[HSE06 hybrid DFT] CuGeAsTe [R3m], temperature: 300 (remark: without scattering by electrons; metallic, and in good metals electrons carry most of the heat; the lattice part leaves out scattering by electrons, so may be too high): largest principal value of the lattice thermal conductivity tensor at room temperature (HSE06, phonon BTE) = 12.88 W/m·K, average isotopically pure lattice thermal conductivity at room temperature (BTE, HSE06) = 12.46 W/m·K, κ_lat (a axis, 300 K, HSE06 BTE) = 12.88 W/m·K, BTE-calculated LTC along the b axis at room temperature using HSE06 = 12.88 W/m·K, lattice part of the thermal conductivity parallel to c at room temperature (Boltzmann transport theory, HSE06 hybrid DFT) = 10.61 W/m·K